First-principles data

V2MoFe (No. 225) by mTASK => D(E) averaged from about 0.2 eV below to about 0.2 eV above EF 0.327 states/eV per atom
L12 TaRh3, (111) slab, d_slab = 13.3 Å by r²SCAN+D3(BJ) => D(E) averaged from about 0.2 eV below to about 0.2 eV above EF 0.746 states/eV per atom
RhCo3Ni2 (No. 156) by r2SCAN => D(E) averaged from about 0.2 eV below to about 0.2 eV above EF 0.882 states/eV per atom, spin polarization near EF -65.48 %, shear modulus (VRH average) 96.97 GPa, Young's modulus (Voigt–Reuss–Hill average) 254.6 GPa, C11 376.5 GPa, C12 190.8 GPa
sodium nickel dioxide (NaNiO2) (No. 14), (110) slab, d_slab = 11.7 Å by PBEsol => D(E) averaged from about 0.2 eV below to about 0.2 eV above EF 0.343 states/eV per atom, spin polarization near EF 61.31 %, maximum site-projected spin moment 1.088 Bohr magnetons
EuPtGe (No. 198), (001) slab, d_slab = 12.9 Å by r2SCAN => D(E) averaged from about 0.2 eV below to about 0.2 eV above EF 1.454 states/eV per atom, spin polarization near EF 72.33 %, maximum site-projected spin moment 6.899 Bohr magnetons
IrRhIn2 (No. 225), (110) slab, d_slab = 6.8 Å by PBEsol (remark: doubtful) => D(E) averaged from about 0.2 eV below to about 0.2 eV above EF 0.597 states/eV per atom
Ba3CaMg2 (No. 123), (101) slab, d_slab = 8.2 Å by HISS+SOC => D(E) averaged from about 0.2 eV below to about 0.2 eV above EF 0.934 states/eV per atom
Ta3WMn2 (No. 123), (110) slab, d_slab = 8.7 Å by r2SCAN => D(E) averaged from about 0.2 eV below to about 0.2 eV above EF 0.769 states/eV per atom
hcp hafnium metal by LDA => D(E) averaged from about 0.2 eV below to about 0.2 eV above EF 0.850 states/eV per atom
La2AgSi, (010) film, approximately 9 Å thick, indexed in the ordered unit cell, with Au on the outermost Ag sites by PBEsol => D(E) averaged from about 0.2 eV below to about 0.2 eV above EF 1.053 states/eV per atom
cubic titanium trialuminide, (111) slab, d_slab = 4.6 Å by PBEsol (remark: doubtful: the average over energy may be far from the value at the Fermi level itself, and can even change the other way) => D(E) averaged from about 0.2 eV below to about 0.2 eV above EF 0.944 states/eV per atom
Ca4Mg (No. 114), (001) slab, d_slab = 11.5 Å by LDA => D(E) averaged from about 0.2 eV below to about 0.2 eV above EF 1.349 states/eV per atom
Sc2Ni6Si (No. 12), (100) slab, d_slab = 8.3 Å by PBEsol => D(E) averaged from about 0.2 eV below to about 0.2 eV above EF 0.675 states/eV per atom
MgRuCoSi (F-43m) by r²SCAN+rVV10 => D(E) averaged from about 0.2 eV below to about 0.2 eV above EF 0.398 states/eV per atom, ⟨vF⟩ 5.810 10⁵ m/s
ZrAuIn (No. 186), (11-20) slab, d_slab = 9.1 Å by HSE06 => D(E) averaged from about 0.2 eV below to about 0.2 eV above EF 0.564 states/eV per atom
Hf2ZnC (No. 194), (10-10) slab, d_slab = 14.0 Å by HISS => D(E) averaged from about 0.2 eV below to about 0.2 eV above EF 0.413 states/eV per atom